DFT results

Formula & Space group & System & Functional & Vacuum work function [eV] \\
\hline
LaZr4Ru3Sn & P4/nmm & (001) surface & r2SCAN & 2.5 \\
Rh2As & Fm-3m & (100) surface & r²SCAN+rVV10 & 4.9 \\
TaW4(215) surface & I4/mmm & - & r2SCAN & 4.2 \\
A15 Mo3Sn(210) surface & Pm-3n & - & r2SCAN & 4.3 \\
Bi3Sr5(0001) surface & P63/mcm & - & r²SCAN+rVV10 & 2.0 \\
B6ErHoTa(11-20) surface & P-6m2 & - & r²SCAN+rVV10 & 4.3 \\
NSr2(01-18) surface & R-3m & - & r²SCAN+rVV10 & 2.7 \\
AlFe3Sb3Ti3(110) surface & Imm2 & spin-unpolarized & r2SCAN & 3.9 \\
Ge2Pt2Sm(201) surface & P4/nmm & - & r2SCAN & 4.0 \\
Heusler GaRu2Ta(110) surface & - & - & r²SCAN+rVV10 & 4.7 \\
cubic perovskite BaNbO3 & Pm-3m & (110) surface & r²SCAN+rVV10 & 3.1 \\
BBeMo(11-24) surface & P63/mmc & - & LDA & 5.0 \\